Simulation summary

the SiCl3N(CH3)2/HfSi(210) adsorption system (Si-terminated surface, crystal axes chosen so that b < c < a) was studied in rev-vdW-DF2, where its shortest interfacial N–Hf bond, adsorbate N to surface Hf equals 2.60 Å, its shortest interfacial Cl–Hf bond, adsorbate Cl to surface Hf equals 3.14 Å, its internal C-N bond length of the adsorbate equals 1.50 Å, its internal N-Si bond length of the adsorbate equals 1.78 Å and its length of the longest Si-Cl bond within the adsorbed species equals 2.06 Å.